Calculated properties

alpha-P2Zn3 (at p = 15 GPa) was studied in PBEsol (remark: doubtful: the gap is so narrow that the bands may be crossed or inverted), where its computed energy gap equals 0.14 eV. When P2Zn3 (tetragonal, P42/nmc) at ambient pressure is measured, the band gap is 1.5 eV (direct).

Within HSE06, Al3Ga2N4P (space group I-4m2) is found to have a computed energy gap of 0.83 eV.

Within HSE06, Sc3Pd2Sn4 (space group P-6) is found to have a V/N of 21.2 Å³ per atom.

Within HSE06, In2Pd3Sn3 (space group R-3m) is found to have a V/N of 20.6 Å³ per atom.

Within AM05, CdMg2SnTe4 (space group I-4) is found to have a harmonic mean of the directional hole effective masses of 0.589 m0.

EuGe2-type BaSi2 (+1.6% strain along the [11-20] axis, no transverse cell relaxation) was studied in HSE06, where its computed energy gap equals 0.00 eV. When unstrained BaSi2 (phase not stated) is measured, the band gap is 1.3 eV (indirect, approximate).

Within PBEsol, Nb5MoCo4 (space group P4/mmm) (-1.5% biaxial strain in the (001) plane) is found to have a computed energy gap of 0.00 eV.

Hf5O2Zn2Zr (space group Amm2) (at p = 8 GPa) was studied in r2SCAN, where its V/N equals 15.6 Å³ per atom.